Computed values

crystal	symmetry	case	theory	remark	result	experiment
monoclinic Zn₂GeSiN₄	Pc, monoclinic	-	PBE	-	length of lattice vector a 5.159 angstrom; b lattice parameter 6.403 angstrom; unit-cell parameter c 5.388 angstrom; theoretical density 5.364 g/cm³; average nearest-neighbor distance ⟨d_NN⟩ 1.860 angstrom; conventional unit cell angle β 90.01 °	-
SrCaSi4	P2/c	-	PBE	doubtful	N(E) within ~0.4 eV of E_F 0.281 states/eV per atom	-
tetragonal ZrHfO₄ (100)	I4̄m2, tetragonal	6.0 Å film	PBEsol	-	VBM depth below vacuum 6.5 eV	-
rhombohedral TiTaC₂ (101̄0)	R3̄m, rhombohedral	5.4 Å film	PBEsol	-	N(E) within ~0.2 eV of E_F 0.638 states/eV per atom	-
rutile SnO2	P42/mnm	-	PBE	-	length of lattice vector a 4.828 angstrom; unit-cell parameter c 3.238 angstrom; theoretical density 6.632 g/cm³; average nearest-neighbor distance ⟨d_NN⟩ 2.089 angstrom; minimum atomic pair distance r_min 2.089 angstrom	a = 4.737, c = 3.186 Å (rutile, low temperature), density = 7 g/cm³ (288 to 298 K)
GaAlO3	R3	-	LDA	-	formation enthalpy -2.7 eV atom⁻¹	-
LaPd2Al2	P4/nmm	-	PBE	doubtful: it includes the strain energy of another functional's geometry	formation enthalpy -0.9 eV atom⁻¹	-
GaBi	P4/nmm	Cd substituting for Ga, 6.25% Cd	LDA	-	N(E) within ~0.4 eV of E_F 0.416 states/eV per atom	-